Simulation summary

N12 gives AgCuIn2Te4 in I-42m (+2% equibiaxial strain in (001)) a min. optical phonon freq. at Γ (imag. as negative) of 39.54 cm^-1. HSE06+D3 predicts that NaTlO in R-3m has a calculated electronic band gap of 2.08 eV. vdW-DF2 predicts that GaRh3 in Pm-3m has a density of states within about 0.2 eV of the Fermi energy of 1.341 states/eV per atom and a Fermi velocity averaged over the Fermi surface of 2.472 10⁵ m/s. GGA-PBEsol gives Mo2Si8WZr in P4/mmm a formation enthalpy of -0.54 eV per atom.